Computed values

the study of a defect in HSE06 (with r²SCAN+rVV10's lattice and size correction) run on AgCu3In4Te8 (space group P1), interstitial Cl finished: HSE06 donor charge transition level below the conduction band minimum = 0.73 eV, HSE06 defect acceptor level above the VBM = 0.35 eV, HSE06 depth of the defect's deepest level from the nearer band edge = 0.35 eV
a hydrogen-like model (on r²SCAN's band mass) run on Ca4ZrN4 (space group P-1), V on Zr's site (remark: a hydrogen-like estimate) finished: HSE06 donor charge transition level below the conduction band minimum = 0.03 eV, HSE06 depth of the defect's deepest level from the nearer band edge = 0.03 eV
the study of a defect in HSE06 (with r²SCAN+rVV10's lattice and size correction) run on triclinic niobium trisulphide, missing niobium atom finished: HSE06 donor charge transition level below the conduction band minimum = 0.69 eV
the study of a defect in HSE06 (with r²SCAN+rVV10's lattice and size correction) run on I-copper(I) tetrathiomolybdate, zinc dopant on a molybdenum site finished: HSE06 donor charge transition level below the conduction band minimum = 1.72 eV, HSE06 defect acceptor level above the VBM = 0.92 eV, HSE06 depth of the defect's deepest level from the nearer band edge = 0.92 eV